Calculated properties

Compound	System	Functional	Remark	Result
W native oxide, modeled as a-WO3 with 4.1 OH/nm²	reaction O-H* + Mo(NtBu)2(NMe2)2 → O-Mo(NtBu)2(NMe2)* + HNMe2 (Mo(NtBu)2(NMe2)2 = bis(tert-butylimido)bis(dimethylamido)molybdenum), 1.46 nm² supercell, gas pressure 10 Pa	transition-state theory on rev-vdW-DF2//r2SCAN+rVV10	not checked against measurements; a structure isn't fully relaxed; an upper limit; one patch of a glass that a learned potential made; other bonds change too; the product isn't quite the equation's	Arrhenius-form activation energy for release of the gaseous product from the surface at 250 °C 1.19 eV; log10(k_des/s⁻¹) of the gaseous product at 250 °C 8.4
methyl-functionalized amorphous SiO2 (model of SiOCH) with 2.8 Si-CH3/nm² and 1.4 OH/nm²	reaction O-H* + Ru(acac)3 → O-Ru(acac)2* + Hacac (Ru(acac)3 = tris(acetylacetonato)ruthenium) at a full inhibitor layer of (dimethylamino)trimethylsilane (bound by SiMe3(NMe2) + H* → SiC3H9* + C2H7N; 0.7 per nm²), 1.45 nm² supercell, gas pressure 10 Pa	transition-state theory on rev-vdW-DF2//r2SCAN+rVV10	not checked against measurements; one patch of a glass that a learned potential made; the separated products may be too high; the slab may have a lower form; with estimated vibrations	Arrhenius-form activation energy for release of the gaseous product from the surface at 250 °C 0.60 eV; log10(k_des/s⁻¹) of the gaseous product at 250 °C 12.2
bare Cu(111) surface	reaction [CH3O3S]* + Ru(tmm)(CO)3 → [CH3O3S]Ru(tmm)(CO)2* + CO (Ru(tmm)(CO)3 = tricarbonyl(trimethylenemethane)ruthenium) at a full inhibitor layer of methanesulfonic acid (bound by MeSO3H → CH3SO3* + ½ H2; 5.4 per nm²), 1.48 nm² supercell, gas pressure 10 Pa	transition-state theory on optB88-vdW//r2SCAN+rVV10	not checked against measurements; the reference layer relaxed to a lower form; with estimated vibrations	Arrhenius-form activation energy for release of the gaseous product from the surface at 250 °C 0.29 eV; log10(k_des/s⁻¹) of the gaseous product at 250 °C 11.2
bare Mo(110) surface	reaction CHO2* → H* + CO2 at a full inhibitor layer of HCOOH (bound by HCOOH → CHO2* + ½ H2; 7.2 per nm²), slab cell with a surface area of 1.54 nm²	transition-state theory on optB88-vdW//r2SCAN+rVV10	r2SCAN+rVV10 missed its lab check on layers' densities and losses	Arrhenius-form activation energy for release of the gaseous product from the surface at 250 °C 1.01 eV; log10(k_des/s⁻¹) of the gaseous product at 250 °C 7.3
amorphous Al2O3 with 7.2 OH per nm²	reaction O-H* + SiH3Cl → O-SiH3* + HCl, 1.11 nm² cell, gas at 10 Pa	transition-state theory on r2SCAN+rVV10	not checked against measurements; one patch of a glass that a learned potential made; other bonds change too; the slab has a lower form	Arrhenius-form activation energy for release of the gaseous product from the surface at 250 °C 0.16 eV; log10 of the product desorption prefactor in s⁻¹ (250 °C) 14.1; log10(k_des/s⁻¹) of the gaseous product at 250 °C 12.5
amorphous Si3N4 with surface densities of 4.3 NH2 and 4.3 NH per nm²	reaction N-H* + AlCl3 → N-AlCl2* + HCl, 1.16 nm² supercell, gas pressure 10 Pa	transition-state theory on rev-vdW-DF2//r2SCAN+rVV10	not checked against measurements; its edge-sharing tetrahedra may be unusually reactive; one patch of a glass that a learned potential made; the adsorbed by-product has given its proton to another atom; the slab has a lower form	Arrhenius-form activation energy for release of the gaseous product from the surface at 250 °C 0.77 eV; log10(k_des/s⁻¹) of the gaseous product at 250 °C 9.0
Cu2O(100) with 5.6 bridging OH per nm² (a model of copper's native oxide)	reaction O-H* + Hf(NO3)4 → O-Hf(NO3)3* + HNO3, 1.43 nm² cell, gas at 10 Pa	transition-state theory on r2SCAN+rVV10	not checked against measurements	Arrhenius-form activation energy for release of the gaseous product from the surface at 250 °C 0.59 eV; log10 of the product desorption prefactor in s⁻¹ (250 °C) 18.2; log10(k_des/s⁻¹) of the gaseous product at 250 °C 12.5
a-HfO2 slab with 6.7 surface OH per nm²	reaction C2H3O2* + H2 → AcOH + H* at a full inhibitor layer of acetic acid (bound by AcOH + OH* → C2H3O2* + H2O; 6.7 per nm²), 1.19 nm² supercell, gas pressure 10 Pa	transition-state theory on optB88-vdW//r2SCAN+rVV10	r2SCAN+rVV10 missed its lab check on layers' densities and losses; one patch of a glass that a learned potential made; with estimated vibrations	Arrhenius-form activation energy for release of the gaseous product from the surface at 250 °C 0.65 eV; log10(k_des/s⁻¹) of the gaseous product at 250 °C 10.6
a-Ta2O5 slab with 4.7 surface OH per nm²	reaction O-H* + Ru(EtCp)2 → O-Ru(EtCp)* + EtCpH (Ru(EtCp)2 = bis(ethylcyclopentadienyl)ruthenium) at a full inhibitor layer of trimethoxy(propyl)silane (bound by Si(nPr)(OMe)3 + H* → SiC5H13O2* + CH4O; 1.6 per nm²), less one molecule per cell,, 1.27 nm² supercell, gas pressure 10 Pa	transition-state theory on rev-vdW-DF2//r2SCAN+rVV10	not checked against measurements; one patch of a glass that a learned potential made; the slab has a lower form; with estimated vibrations	Arrhenius-form activation energy for release of the gaseous product from the surface at 250 °C 1.90 eV; log10(k_des/s⁻¹) of the gaseous product at 250 °C 1.4
La2O3(0001) (hexagonal, hydroxylated, 10.0 OH/nm²)	reaction O-H* + HfCl4 → O-HfCl3* + HCl, 1.20 nm² supercell, gas pressure 10 Pa	transition-state theory on optB88-vdW//r2SCAN+rVV10	not checked against measurements; other bonds change too; the slab has a lower form; the surface has many forms, and lower ones may exist; with estimated vibrations	Arrhenius-form activation energy for release of the gaseous product from the surface at 250 °C 0.46 eV; log10(k_des/s⁻¹) of the gaseous product at 250 °C 12.8
pristine TiN(100)	reaction [CH3O]* + Hf(NMe2)4 → NMe2* + [CH3O]Hf(NMe2)3 (Hf(NMe2)4 = tetrakis(dimethylamido)hafnium) at a full inhibitor layer of trimethoxy(propyl)silane (bound by Si(nPr)(OMe)3 → SiC5H13O2* + CH3O*; 1.7 per nm²), 1.78 nm² supercell, gas pressure 10 Pa	transition-state theory on r2SCAN+rVV10	not checked against measurements; other bonds change too; the separated products may be too high; with estimated vibrations	Arrhenius-form activation energy for release of the gaseous product from the surface at 250 °C 1.10 eV; log10 of the product desorption prefactor in s⁻¹ (250 °C) 22.6; log10(k_des/s⁻¹) of the gaseous product at 250 °C 12.0
hydroxylated monoclinic ZrO2(-111), with 4.5 bridging OH per nm²	reaction C3H9OSi* + H2O → C3H10OSi + OH* at a full inhibitor layer of (dimethylamino)trimethylsilane (bound by SiMe3(NMe2) + H* → SiC3H9* + C2H7N; 3.0 per nm²), 1.33 nm² cell, gas at 10 Pa	transition-state theory on ωB97M-V//r2SCAN+rVV10	r2SCAN+rVV10 missed its lab check on layers' densities and losses	Arrhenius-form activation energy for release of the gaseous product from the surface at 250 °C 0.83 eV; log10(k_des/s⁻¹) of the gaseous product at 250 °C 11.6